Simulation summary

monoclinic titanium vanadium carbide (Ti5V4C6) (space group C2/m, monoclinic), (201) surface by DFT (r2SCAN) => work function 4.2 eV
monoclinic calcium cadmium oxide (Ca3Cd2O5) (space group C2/m, monoclinic), H interstitial by the study of a defect in DD-RSH-CAM (with r²SCAN+rVV10's lattice and size correction) => interstitial hydrogen's donor level below the conduction-band bottom, by DD-RSH-CAM 0.26 eV, defect's acceptor level by DD-RSH-CAM, above the valence-band top 4.65 eV, defect's deepest level by DD-RSH-CAM, from the nearer band edge 0.26 eV, formation energy of interstitial H⁺ at the valence-band top, from H2 gas, by DD-RSH-CAM -2.29 eV